Calculated properties

rev-vdW-DF2 run on Mo(C6H6)2 on the (321) surface of molybdenum (remark: this method missed its lab check) finished: adsorption energy (negative if bound) = -4.84 eV, formation energy (against Mo(s), CH4(g) and H2(g)) = 9.38 eV
ωB97M-V//r2SCAN+rVV10 run on surface-fluorinated α-Al2O3(0001), 15.3 F nm⁻², ligand transfer F* + SiCl4 → Cl* + SiFCl3, which hands Cl to a top Al atom (originally bonded to 3 O and 3 F; already with 1 Cl in place of as many F), simulation cell with a 1.37 nm² cross-section parallel to the surface (remark: not checked against measurements; a surface atom is also pulled from its site; the product has a lower form) finished: reaction energy (from the separated reactants to the separated products) = 1.93 eV, desorption energy of the gaseous product = 0.45 eV
RPBE run on iridium cluster (n = 6) on a bare TaC(100) substrate, non-reacted adsorption configuration (remark: the same calculation in r2SCAN+rVV10 missed its lab check) finished: energy of the heaped or upright form less the flat-lying form = -0.46 eV
HSE06 run on a Si dangling bond (backed by two Ge and one O) near the interface of HfO2/SiO2 on Si0.75Ge0.25(001) strained to Si, 0.4 Å into the Si0.75Ge0.25 from interface 4, the lower (001) face of Si0.75Ge0.25 against SiO2 (remark: one site in one model; this method failed its lab check on Si and SiC) finished: effective correlation energy U (charge 0) = 0.73 eV